Al3Sc (space group Pm-3m), free-standing 1.89 nm thick (111) film, 8 atomic layers, with 3.5 H atoms/nm² adsorbed in an ordered layer on the top face by r²SCAN => optimized spacing between layers 1 and 2, counted from the top surface 2.412 angstrom, optimized spacing between layers 2 and 3, counted from the top surface 2.388 angstrom, optimized spacing between layers 3 and 4, counted from the top surface 2.364 angstrom
FSG dielectric (SiOF) with [F] = 7 at.% (Si$_{36}$F$_8$O$_{68}$), one HCl molecule, at the bottleneck in one periodic cell, closest contact 1.75 Å between H of the gas and F of the glass, opening centred 2.53 Å from the nearest atom of the undisturbed structure by transition-state theory on r²SCAN+rVV10 (remark: not checked against measurements; the glass is a bond-switching model; uncertain by an order of magnitude or more; a real film may be far more permeable) => common logarithm of that cell's permeation coefficient in mol/(m s Pa) for a dilute gas at 200 °C -18.1, common logarithm of that cell's permeation coefficient in mol/(m s Pa) for a dilute gas at 400 °C -17.1, common logarithm of that cell's permeation coefficient in mol/(m s Pa) for a dilute gas at 900 °C -15.9
amorphous SiO$_2$ with 4.1 OH per 100 Å² of surface, tricarbonyl(trimethylenemethane)ruthenium adsorbed on a full inhibitor layer of HCOOH (bound by HCOOH + OH* → CHO2* + H2O; 4.1 per nm²), 1.45 nm² periodic slab model by transition-state theory on ωB97M-V//r²SCAN+rVV10 (remark: not checked against measurements; one patch of a glass that a learned potential made; the slab has a lower form; with estimated vibrations) => common logarithm of k$_{des}$ in s⁻¹ for the molecularly adsorbed species leaving intact at 150 °C 12.1
isolated slab with 8 metal-atom layers built from bulk P21/c Hf$_{0.5}$Zr$_{0.5}$O$_2$ in the (110) orientation, layered order with Hf and Zr each on every other plane, no surface passivation by r²SCAN+rVV10 (remark: not checked against measurements) => surface energy σ (mean of both faces) 1.80 J m-2, energy with respect to the bulk monoclinic (P21/c) phase 538.1 meV per cation, bulk energy of the parent phase with respect to monoclinic P21/c bulk 0.4 meV per cation, magnitude of the vacuum-level offset between the two faces 0.05 eV
H-containing amorphous SiOCN (11 at.% H, simulated as Si$_{40}$O$_{40}$N$_{18}$C$_{10}$H$_{14}$), reaction Si-O + H2 → Si-H + H-O of one molecule with one Si-O bond, 3 typical bonds, averaged by PBE0-D3(BJ) on r²SCAN+rVV10 geometries (remark: the same calculation in r2SCAN+rVV10 missed its lab check on reaction energies; the glass is a bond-switching model; at some sites the attacked bond doesn't fully break) => E(product) − E(empty glass) − E(free molecule) 1.84 eV
O in an interstitial site of the Σ3 (112)[1-10] symmetrical tilt boundary in CsCl-structured RuAl, Γ = 1/0.87 atoms/nm² by RPBE (remark: not checked against measurements) => E$_{seg}$ at the most stable site, relative to a bulk RuAl interstitial site (negative = bound) -0.61 eV
amorphous Al$_2$O$_3$ with 7.2 OH per 100 Å² of surface, reaction OH* + nPrCOOH → C4H7O2* + H2O (nPrCOOH = butanoic acid), 1.11 nm² periodic slab model by r²SCAN+rVV10 (remark: not checked against measurements; one patch of a glass that a learned potential made; the slab has a lower form) => ΔE, separated reactants → adsorbed products -1.15 eV, overall reaction energy, separated reactants to separated products (annealed surface) -0.92 eV
H-covered Si(001)-2×1, reaction H* + H* → H2(g) (recombinative desorption) at neighbouring atoms of two dimers in one row (Si-H and Si-H), 2.36 nm² cell by r²SCAN+rVV10 => ZPVE correction to the activation barrier -0.10 eV, ΔE$_{ZPE}$ of the reaction, with the products at infinite separation -0.16 eV
N dopant at the O site of amorphous Ga-Zn-O with cation ratio Ga:Zn = 2:1, O site, originally CN = 4 with r(Ga–O) = 1.85, 2.03 Å and r(Zn–O) = 2.12, 2.15 Å by HSE06 (remark: a learned potential made the glass; not checked against measurements, and a related check on crystals missed; a single hole may be bound too weakly; one site in one model) => trap depth E$_c$ − E$_t$ (0/−1) 1.48 eV, trap level E$_t$ − E$_v$ (0/−1) 1.35 eV
dissociation of SiCl$_3$N(C(CH$_3$)(NCH$_3$))(CH$_3$)* into Me-amd* and SiCl$_3$* on Si-terminated CoSi$_2$(111), Me-amd: N,N'-dimethylacetamidinate by harmonic transition-state theory on optB88-vdW//rev-vdW-DF2 (remark: the same calculation in rev-vdW-DF2 missed its lab check on barriers; a lower, chelated state may have been missed; only an estimate, as no saddle converged) => decadic logarithm of the forward rate coefficient in s⁻¹ at 200 °C 6.6, decadic logarithm of the forward rate coefficient in s⁻¹ at 300 °C 8.1, decadic logarithm of the forward rate coefficient in s⁻¹ at 400 °C 9.2
three-step thermal ALD of Ru on the Ru(0001) surface with sequential Ru$_3$(CO)$_{12}$, O$_2$ and NH$_3$ exposures, doses: 10 Pa for 2 s then 100 Pa for 10 s then 100 Pa for 10 s, with 5 s purges by a mean-field microkinetic model on r²SCAN+rVV10//rev-vdW-DF2 (worse than guessing on published processes) (remark: this model missed its lab check; the model has no sink for the precursor's carbon, so any that stays limits growth; unlimited, CVD-like growth from an endless supply of gas, with solid C favoured) => net Ru deposition per ALD cycle at 300 °C 22000 atoms/nm², net Ru deposition per ALD cycle at 400 °C 220000 atoms/nm²
coincidence interface of Rh(111) with N-terminated TiN(111), near-coincidence 16:13 cell, rotated through 13.9°, TiN layer under -0.4% and -0.4% in-plane strain by r²SCAN+rVV10 (remark: the same calculation in r2SCAN missed its lab check; an idealized interface) => work of adhesion 2.85 J m-2
gas-phase dissociation Si(O)HMe → SiHMe + O by CCSD(T)//ωB97X-D3(BJ) (remark: not checked against measurements) => 0 K bond dissociation energy 6.43 eV
decomposition of adsorbed CNH to adsorbed NH and adsorbed atomic carbon on Al/Ir-terminated IrAl(110) by rev-vdW-DF2 (remark: not checked against measurements) => energy of reaction with all species adsorbed separately 0.82 eV
the gas-phase reaction AlEt3(AsH3) → AlEt3 + AsH3 by a collision-limit estimate on ωB97M(2)//PBE0-D3(BJ) (remark: not checked against measurements; at the collision or kT/h limit) => log10 of the upper-bound first-order rate constant (s⁻¹) in the high-pressure limit at 200 °C 13.0
ZnO, Ga$_{Zn}$, net charge +1 per defect, number density 1 x 10^20/cm^3, scattering by free charge carriers excluded by PBEsol (partly with r²SCAN force constants) + T-matrix and Boltzmann transport (remark: the same calculation in r2SCAN missed its lab check on dopants that give free carriers; the defect's scattering is probably a little low) => average inverse relaxation time for phonon-defect scattering at 1.5 THz (force-constant change ΔK only) 0.53 ns⁻¹, average inverse relaxation time for phonon-defect scattering at 2 THz (force-constant change ΔK only) 1.6 ns⁻¹, average inverse relaxation time for phonon-defect scattering at 3 THz (force-constant change ΔK only) 12 ns⁻¹, average inverse relaxation time for phonon-defect scattering at 4 THz (force-constant change ΔK only) 18 ns⁻¹
free pair of neutral hydrogen and gold atoms, head-on approach along the lowest potential curve found, at the stated c.m. energy by scalar-relativistic Hartree-Fock (remark: not checked against measurements) => internuclear separation at closest approach for E = 1000 eV 0.2261 angstrom, internuclear separation at closest approach for E = 3000 eV 0.132 angstrom
hydroxylated m-HfO$_2$(-111) with terminal and bridging OH coverages of 2.3 and 2.3 nm⁻², O atom (in C2H6HfO2; bonded to C and Hf, and to Hf of the surface) of the adsorbed product of the step O-H* + O-Hf(OMe)3* → (O)2Hf(OMe)2* + MeOH (earlier: Hf(OMe)4 monomer binds at O-H and loses OMe as MeOH), surface coverage 0.76 nm⁻² by PBEsol ΔSCF on r²SCAN+rVV10 geometries (remark: not checked against measurements; the product may have lower forms) => O 1s binding energy shift relative to O bonded to C and Hf in gas-phase Hf(OMe)4 -0.48 eV
fcc Ir Σ11 (113)[1-10] symmetric tilt GB with Al at the boundary, substitutional solute on the Ir site, 1.17 atoms nm⁻² by r²SCAN => minimum Al–Ir separation 2.52 angstrom, Bader charge of the Al solute 2.29 e, segregation-induced normal expansion of the grain boundary, relative to the undecorated boundary -0.01 angstrom
reaction SiI$_2$(g) + e⁻ → SiI⁺(g) + I⁻(g) + e⁻ by PBE0-D3(BJ)//ωB97X-D3(BJ) (remark: not checked against measurements) => thermochemical onset at 0 K 7.24 eV
otherwise clean GaAs(001) with the β2(2×4) reconstruction, reaction H2(g) + CH3* → H* + CH4(g) (exchange with a surface group; the molecule's H atom bonds to the surface group's C atom, and the rest of the molecule stays on the surface) at a surface Ga atom at the trench's edge, with an H-terminated As neighbour, 2.55 nm² supercell by r²SCAN+rVV10 => zero-point vibrational contribution to the activation energy out of the adsorbed precursor state 0.01 eV, zero-point vibrational energy (ZPVE) correction to the TS energy, relative to the separated reactants 0.07 eV, zero-point energy correction to the adsorption energy before reaction 0.06 eV, ZPE contribution to the overall reaction energy, with reactants and products both at infinite separation 0.15 eV
the gas-phase dissociative electron attachment e⁻ + Mo(iPrCp)2H → Mo(iPrCp)H + iPrCp⁻ by ωB97M-V//ωB97X-D3(BJ) (remark: not checked against measurements; a ground state's spin is unsure) => thermochemical onset at 0 K 3.30 eV
Al/Cu(111) (single adatom, 1.5% biaxial tensile strain) by RPBE (remark: the same calculation in r2SCAN+rVV10 missed its lab check on metal adatoms) => adatom adsorption energy, E$_{ads}$ = E(slab+atom) − E(slab) − E(atom) -2.643 eV
the gas-phase reaction Rh(Me-amd)(CO)2 → Rh(Me-amd)(CO) + CO, Me-amd: N,N'-dimethylacetamidinato by PBE0-D3(BJ) (remark: not checked against measurements) => enthalpy of bond dissociation at 298 K 225.5 kJ/mol, reaction entropy at 298 K and 1 bar 157 J/(mol K)
F⁻-induced Si–N bond scission in Si(NHSiH$_3$)$_2$(NH$_2$)-NH$_2$ (a cluster representing silicon nitride) in water, associative pathway, 3 additional explicit waters, etchant concentration 1 mol/L by LC-ωPBE-D3(BJ)/SMD//B3LYP-D4 (remark: this method missed its lab check; in ωB97M-V/SMD it lies below a neighboring minimum, so is no barrier from that side) => ΔG of TS2 vs. separated reactants (H transfer, 25 °C) 47.8 kJ/mol
hydroxylated m-ZrO$_2$(-111) with 4.5 bridging OH/nm², reaction O-H* + MoCl5 → O-MoCl4* + HCl at a full inhibitor layer of butanethiol (bound by BuSH + OH* → C4H9S* + H2O; 3.0 per nm²), less one molecule per cell,, 1.33 nm² periodic slab model by rev-vdW-DF2//r²SCAN+rVV10 (remark: not checked against measurements) => ΔE, separated reactants → separated products -0.83 eV
amorphous InGaZnO4 of low density (4.75 g/cm³), Ga atom (bonded to 4 O; 3.12 Å from the defect) at an O vacancy (charge 0; the missing O was bonded to 1 In and 2 Zn; nearest metals In at 2.0 Å, Zn at 2.2 Å, Zn at 2.6 Å, Ga at 3.1 Å and Ga at 3.3 Å) by r²SCAN (remark: such values missed their lab check; a learned potential made the glass; includes a lasting rearrangement of the glass) => ⁷¹Ga C_Q 20.4 MHz, asymmetry parameter η of the electric field gradient tensor 0.34
Mo(110)-(2×1) with 0.5 ML of O in threefold hollow sites, C atom (bonded to 3 H and C; 2.5 Å above the adsorbate-free surface's top heavy atom; one of 2 alike) of intact adsorbed AlEt3, surface coverage 0.89 nm⁻² by PBEsol ΔSCF on r²SCAN+rVV10 geometries (remark: its lab check passed, but had no case like this; at best metastable, as a reacted form is lower) => Fermi-referenced C 1s XPS binding energy calibrated to a single measured peak 284.24 eV
non-crystalline Si$_3$N$_4$ with 4.3 surface NH$_2$ and 4.3 surface NH per square nanometer, reaction HCOOH → O2CH* + H* (by O-H scission, opening one of the surface's Si-N bonds), 1.16 nm² periodic slab model by rev-vdW-DF2//r²SCAN+rVV10 (remark: r2SCAN+rVV10 missed its lab check on barriers; its edge-sharing tetrahedra may be unusually reactive; one patch of a glass that a learned potential made; the saddle may be that of another motion; the slab has a lower form) => activation barrier relative to the adsorbed state 0.36 eV, saddle-point energy relative to the isolated reactants -0.58 eV, max ΔE‡ from a minimum on the path 0.43 eV
hexagonal Ti$_5$Si$_3$ (space group P6$_3$/mcm), W diffusion by exchange with a vacancy, substitutional on the Ti site, paired with V_Ti by r²SCAN (remark: not checked against measurements) => E$_b$(solute–vacancy), with E$_b$ > 0 for attraction 0.05 eV
amorphous In-Ga-Zn oxide (In:Ga:Zn = 1:2:1), O atom (of a hydroxyl; neighbours In at 2.06 Å (which has 6 O), In at 2.17 Å (6 O); H at 0.985 Å; 0.98 Å from the defect) at interstitial H (charge -1; as a hydroxyl; nearest metals In at 2.5 Å, In at 2.6 Å, In at 2.6 Å, Ga at 2.9 Å and In at 3.0 Å) by HSE06 on r²SCAN geometries (remark: such values missed their lab check; a learned potential made the glass; it may ionize in a larger cell; metals trap two of the electrons, and in HSE06 such forms are almost never as stable as charge +1; includes a lasting rearrangement of the glass; the sign means little, as η is near 1) => electric quadrupole coupling constant C_Q of the O-17 nucleus 5.92 MHz, asymmetry parameter η of the electric field gradient tensor 0.82
aqueous cleavage of the Si-O bond of Si(OH)-O at a corner of the cage Si4O6, whose other corners bear H (a cluster model of SiO2) by HF with H3O⁺, 3 extra explicit H2O, [preassociated etchant] = 1 M, associative mechanism by ωB97M-V/SMD//B3LYP-D4 (remark: this method missed its lab check) => overall free-energy barrier ΔG‡ (25 °C, largest climb from the reactants or any earlier minimum) 48.6 kJ/mol, log10 k (Eyring, per bond, k in s⁻¹, 25 °C, 1 M preassociated etchant) 4.3